{"compound": "(101)-oriented α-cristobalite SiO2 with a single-silanol surface concentration of 4.9 × 10¹⁴ cm⁻²", "system": "N atom (in C10H25HfN2O; bonded to 2 C and Hf; one of 2 alike) of the adsorbed product of the step O-Hf(NEtMe)3* + tBuOH → O-Hf(NEtMe)2(OtBu)* + HNEtMe (earlier: Hf(NEtMe)4 binds at O-H and loses NEtMe as HNEtMe), coverage 0.61 per nm²", "method": "HSE06 ΔSCF on r²SCAN+rVV10 geometries", "remark": "its lab check passed, but had no case like this; the product may have lower forms", "N 1s core-level binding energy (CLBE, from the surface's pre-adsorption vacuum level, aligned to one measured peak) [eV]": 402.68}
{"compound": "the aqueous cleavage of the Si-N bond of SiF3-NHSiH3 (a cluster model of silicon nitride) by water (helped by NH4⁺)", "system": "3 further explicit waters, etchant at 1 mol/L, associative path", "method": "ωB97M-V/C-PCM//B3LYP-D4", "remark": "this method missed its lab check; the change with temperature is unreliable; ωB97M-V's Si-N barriers are far below those from measured etch rates", "log10 k (Eyring, per bond, k in s⁻¹, 80 °C, 1 M etchant)": 4.4}
{"compound": "dissociative (e,2e) reaction of gas-phase BCl leading to Cl⁺ and atomic B", "method": "PBE0-D3(BJ)//ωB97X-D3(BJ)", "remark": "not checked against measurements", "thermochemical threshold at 0 K [eV]": 18.22}
{"compound": "MgO", "system": "Pb_Mg, neutral, 1e20 defects/cm³", "method": "HSE06 (partly with r²SCAN force constants) + T-matrix and Boltzmann transport", "remark": "the same calculation in r2SCAN missed its lab check", "κL reduction at 300 K [%]": 38, "extra thermal resistivity at T = 300 K [m K/kW]": 11}
{"compound": "B–N bond scission of BN* to B* + N* over the Al termination of Al3Ti(110)", "method": "rev-vdW-DF2", "B-N bond length in the transition state (breaking bond) [Å]": 2.12, "magnitude of the TS imaginary frequency with the slab atoms held fixed [1/cm]": 23, "Q_ads^TS (Bader, net) [e]": -4.42, "ZPE correction to the forward barrier [eV]": -0.02}
{"compound": "Hf2Si2O5N2 with an amorphous structure", "system": "reaction Si-N + NH3 → Si-NH2 + H-N of one molecule with one Si-N bond, at one 1.7 Å bond picked as typical, with the attacked Si bonded to 2 O and 2 N, and the leaving N to 3 Si at angles of 122° and 123° to the bond", "method": "PBE0-D3(BJ) on r²SCAN+rVV10 geometries", "remark": "a learned potential made the glass; the attacked bond doesn't fully break", "calculated cell bandgap at the Γ point after the reaction [eV]": 4.89}
{"compound": "HF/m-HfO2(-111) at a coverage of 0.8 HF per nm², starting from the clean surface", "system": "1.31 nm² cell", "method": "r²SCAN+rVV10", "remark": "a rebuilt layer, which a real surface needn't reach", "mean net atomic charge (Bader) of added H with 1 O neighbors [e]": 0.57, "⟨d(H–O)⟩ for added H bonded to 1 O [Å]": 0.964}
{"compound": "gas-phase dissociative ionization e⁻ + MoCpH(CO)2 → MoCpH(CO)⁺ + CO + 2 e⁻", "method": "B2GP-PLYP-D3(BJ)//ωB97X-D3(BJ)", "remark": "not checked against measurements; a ground state's spin is unsure", "thermochemical threshold at 0 K [eV]": 8.98}